Simulation summary

HSE06 gives interstitial H in a stack with an a-HfO2 dielectric and W(110) top and bottom electrodes (d = 1.6 Å from the electrode's outermost plane, interface 1, 8.8×10¹³ cm^-2) (remark: one site in one model) a number of electrons transferred from the defect to the electrode (Bader) of -0.38 and a QTAIM atomic charge of H of -0.46 e.
HSE06 gives Mo on Al's site in a stack of amorphous Al2O3 between Mo(110) electrodes with 6.2 more O per nm² (1.9 Å from the electrode's outer plane at interface 1, at a site bonded to 5 O, 8.9×10¹³ per cm²) (remark: one site in one model; includes another atom's leaving its site) a number of electrons transferred from the defect to the electrode (Bader) of -0.28 and a QTAIM atomic charge of Mo of 1.29 e.
PBEsol gives interstitial Cl in a heterostructure of amorphous HfO2 between TiN(001) electrodes carrying 5.2 extra O per square nanometre (d = 2.3 Å from the electrode's outermost plane, interface 1, 8.6×10¹³ cm^-2) (remark: one site in one model; the defect moves or rebonds away from this site) a number of electrons transferred from the defect to the electrode (Bader) of -0.61 and a QTAIM atomic charge of Cl of -0.65 e.
PBEsol gives interstitial F in a stack of amorphous SiO2 between Ru(0001) electrodes with 1.1 more O per nm² (d = 1.7 Å from the electrode's outermost plane, interface 1, 10.5×10¹³ cm^-2) (remark: one site in one model) a number of electrons transferred from the defect to the electrode (Bader) of -0.61 and a QTAIM atomic charge of F of -0.64 e.
r2SCAN gives C on O's site in a stack of monoclinic ZrO2(010) between TiN(001) electrodes (3.1 Å from the electrode's outer plane at interface 1, in the monoclinic ZrO2, at a site bonded to 1 Ti + 2 Zr, 9.2×10¹³ per cm²) (remark: one site in one model; the defect moves or rebonds away from this site) a number of electrons transferred from the defect to the electrode (Bader) of -0.59, a shortest bond length of the C atom, to Zr of 2.03 angstrom and a QTAIM atomic charge of C of -1.81 e.
HSE06 predicts that La on Hf's site in a stack of amorphous HfO2 and amorphous SiO2 between TiN(001) electrodes with 1.7 more O per nm² (2.9 Å from the electrode's outermost atomic layer at interface 1 with the amorphous HfO2, bonded to 1 N plus 6 O, 8.6×10¹³ cm⁻²) (remark: one site in one model) has a number of electrons transferred from the defect to the electrode (Bader) of -0.50 and a QTAIM atomic charge of La of 2.13 e.
LAK predicts that N on O's site in a stack of monoclinic HfO2(001) between TaC(001) electrodes (2.1 Å from the electrode's outer plane at interface 1, at a site bonded to 2 Hf + 1 Ta, 7.5×10¹³ per cm²) (remark: one site in one model) has a number of electrons transferred from the defect to the electrode (Bader) of -0.28 and a QTAIM atomic charge of N of -1.65 e.
HSE06 gives oxygen vacancy in Pt(111)/a-Al2O3/Pt(111) stack (in a-Al2O3, 3.2 Å from the outermost atomic plane of the electrode at interface 1, coordinated by 3 Al, 9.9×10¹³ cm⁻²) (remark: one site in one model; the defect moves or rebonds away from this site; run without spin) a number of electrons transferred from the defect to the electrode (Bader) of 1.23.